Ta4FeCu (space group P4/mcc) by r2SCAN meta-GGA → maximum local spin magnetic moment μ_spin within a sphere 1.56 μ_B
Co2 Mn1 Te3 (space group P21/m) by r2SCAN+rVV10 → maximum local spin magnetic moment μ_spin within a sphere 3.89 μ_B
Al1 Y4 (space group I4/m) by r2SCAN meta-GGA → maximum local spin magnetic moment μ_spin within a sphere 0.13 μ_B
Ca2 O6 V1 Zr1 (space group C2/m) by r2SCAN+U → maximum local spin magnetic moment μ_spin within a sphere 0.78 μ_B
L10 MnPd (space group P4/mmm) by r2SCAN meta-GGA → maximum local spin magnetic moment μ_spin within a sphere 4.12 μ_B [experiment: MnPd (CuAuI type, P4/mmm): ordered moment 4.4 μB (for Mn, 298 K, neutron diffraction)]
Ba2 Bi2 Mn3 O2 (space group I4/mmm) by r2SCAN meta-GGA → maximum local spin magnetic moment μ_spin within a sphere 4.20 μ_B
Cr2 Pd3 Pt3 (space group Pmmm) by r2SCAN meta-GGA → maximum local spin magnetic moment μ_spin within a sphere 3.34 μ_B
F11 Mo2 Y1 (space group Ibam) by r2SCAN+U → maximum local spin magnetic moment μ_spin within a sphere 1.14 μ_B, E(best non-AM order) − E(best AM order) -6.8 meV per magnetic atom
Ag1 Cl5 Fe1 Rb1 (space group C2/c) by r2SCAN+U+rVV10 → maximum local spin magnetic moment μ_spin within a sphere 3.87 μ_B
Ag1 Co2 Ti2 (space group P4/mbm) by r2SCAN meta-GGA → maximum local spin magnetic moment μ_spin within a sphere 0.65 μ_B, average spin splitting within 1 eV below the valence band maximum 0.042 eV, average spin splitting within 1 eV above the conduction band minimum 0.062 eV, highest degree of spin polarisation of an electric current 62 %
ZnMnTiS4 (space group Imma) by r2SCAN meta-GGA → maximum local spin magnetic moment μ_spin within a sphere 4.08 μ_B, average spin splitting within 1 eV below the valence band maximum 0.092 eV, average spin splitting within 1 eV above the conduction band minimum 0.052 eV, highest degree of spin polarisation of an electric current 29 %, E(best non-AM order) − E(best AM order) 1.3 meV per magnetic atom
BaYbMnSe3 (space group Cmcm) by r2SCAN+rVV10 → maximum local spin magnetic moment μ_spin within a sphere 4.06 μ_B